Crystal & Space group & Case & Theory & Result \\
\hline
HRhS$_2$ & Pmn2$_1$ & biaxial ε$_∥$ = -2%, (010) plane & r²SCAN+D3(BJ) & energy relative to the unstrained cell 7.576 meV/atom; mean in-plane stress, positive in tension -3.947 GPa \\
ErMg$_2$ & I4$_1$/amd & - & HSE06 & magnetic moment 1.13 μB per atom \\